DFT results

Formula & Symmetry & System & Functional & Impurity formation energy for a Fermi level at the center of the band gap [eV] \\
\hline
AlBr$_{2}$Cl$_{4}$Rh & C2/c & Be$_{\mathrm{Al}}$ & the study of a defect (r2SCAN+rVV10, against HSE06's band edges) & 1.58 \\
CsRbTlAlS4 & C2 & Be on Al's site & the study of a defect (r2SCAN, against HSE06's band edges) & 0.67 \\
Mg3B2N4 & P2/c & Li on Mg's site & the study of a defect (r2SCAN, against HSE06's band edges, with one trapped carrier's self-interaction removed) & 1.46 \\
Cs$_{8}$GeS$_{16}$Zn$_{11}$ & P1 & Li$_{\mathrm{Zn}}$ & the study of a defect (r2SCAN, against HSE06's band edges, with one trapped carrier's self-interaction removed) & -0.50 \\
Al$_{12}$O$_{24}$SnSr$_{8}$ & Pm-3m & Be$_{\mathrm{Al}}$ & the study of a defect (r2SCAN, against HSE06's band edges, with one trapped carrier's self-interaction removed) & 1.32 \\
Ge$_{2}$I$_{6}$Zn & Cm & Ga$_{\mathrm{Ge}}$ & the study of a defect (r2SCAN, against HSE06's band edges) & 0.68 \\
Cl$_{6}$MgPb & P-31c & Li$_{\mathrm{Mg}}$ & the study of a defect (r2SCAN+rVV10, against HSE06's band edges, with one trapped carrier's self-interaction removed) & 0.65 \\
RbTlCuNbOTe3 & P21/c & Sb on Te's site & the study of a defect (r2SCAN, against HSE06's band edges) & 1.03 \\
AlAs$_{2}$S$_{5}$Tl & P1 & Ge$_{\mathrm{As}}$ & the study of a defect (r2SCAN, against HSE06's band edges) & 0.97 \\